Simulation summary

According to vdW-DF2, the Ni(CO)4 adsorption complex on clean Cu(111) (coverage 1.14 per nm², intact) (remark: the same calculation in r2SCAN+rVV10 missed its lab check) has an E_ads (negative for stable adsorption) of -0.34 eV.

At the vdW-DF2 level, SiCl2 adsorbed on TiN(111), with a full layer of NH in the places of the next N (coverage 1.08 per nm², intact) (remark: not checked against measurements; an idealized termination) shows an E_ads (negative for stable adsorption) of -0.93 eV.

At the RPBE-D3//r2SCAN+rVV10 level, Ta(OMe)5 adsorbed on α-cristobalite SiO2(101) with 4.9 single silanols per nm² (coverage 0.61 per nm², intact) (remark: the same calculation in r2SCAN+rVV10 missed its lab check; counts from the monomer, though the vapour can be largely dimers) shows an E_ads (negative for stable adsorption) of -1.09 eV.

At the optB88-vdW//rev-vdW-DF2 level, the CHCOH/Ru(0001) adsorption system (remark: the same calculation in rev-vdW-DF2 missed its lab check) shows an adsorption energy (negative values indicate binding) of -3.48 eV and an E_f [CH4(g)/H2O(g)/H2(g) reference] of 1.95 eV.

According to rev-vdW-DF2//r2SCAN+rVV10, GaMe3 adsorbed on fluorinated monoclinic HfO2(001), with 7.6 bridging F per nm² (coverage 0.95 per nm², intact) (remark: not checked against measurements; one of several forms of this termination; the surface is metastable, as it has a lower form) has an E_ads (negative for stable adsorption) of -0.80 eV.

According to ωB97M-V//r2SCAN+rVV10, HCHO on clean α-Al2O3(0001) (coverage 0.73 per nm², intact) has an E_ads (negative for stable adsorption) of -1.63 eV.

According to r2SCAN+rVV10, SiMe3(NMe2) adsorbed on Si(100)-(2×1), with one F on each dimer atom (coverage 0.85 per nm², intact) (remark: not checked against measurements) has an E_ads (negative for stable adsorption) of -0.62 eV.

According to rev-vdW-DF2//r2SCAN+rVV10, NH3 adsorbed on β-Si3N4(0001) with 6.0 F and 6.0 NH per nm² (coverage 0.67 per nm², intact) (remark: not checked against measurements) has an E_ads (negative for stable adsorption) of -0.39 eV.

At the r2SCAN+rVV10//rev-vdW-DF2 level, AlH2(MeCp) adsorbed on Al/Sc-terminated Al3Sc(111) (remark: the same calculation in rev-vdW-DF2 missed its lab check; some starts fell apart, so it may be short-lived) shows an adsorption energy (negative values indicate binding) of -1.96 eV and a formation energy relative to Al(s), CH4(g) and H2(g) of 5.99 eV.

According to RPBE//rev-vdW-DF2, Al(C2H5)F2(ads) on IrAl(110) with Al/Ir termination (remark: the same calculation in rev-vdW-DF2 missed its lab check) has an adsorption energy (negative values indicate binding) of -1.27 eV and a reaction energy to form it from solid aluminum and gaseous CH4, HF and H2 of -2.21 eV.

At the RPBE-D3//r2SCAN+rVV10 level, AlMe3 adsorbed on fluorinated β-Ga2O3(010), with 2.9 terminal F and 8.7 bridging F per nm² (coverage 0.73 per nm², intact) (remark: not checked against measurements; partly dissociated, with a bond stretched by over 18%; counts from the monomer, though the vapour can be largely dimers; the surface is metastable, as it has a lower form; at best metastable, as a reacted form is lower in r2SCAN+rVV10) shows an E_ads (negative for stable adsorption) of -1.66 eV.

At the rev-vdW-DF2 level, HfBr4 adsorbed on bare W(110) (coverage 0.88 per nm², intact) (remark: the same calculation in r2SCAN+rVV10 missed its lab check; at best metastable, as a reacted form is lower in r2SCAN+rVV10) shows an E_ads (negative for stable adsorption) of -3.23 eV.